Calculated properties

A film, in (100) orientation, of Al₈W₃ (~13 Å slab cut parallel to the {320} planes of the tetragonal parent structure) was studied in PBEsol, where its a-axis lattice constant equals 3.659 Å, its unit cell dimension b equals 10.02 Å, its nearest-neighbor distance averaged over all atoms equals 2.634 Å and its out-of-plane distance between the outermost atoms equals 12.93 Å.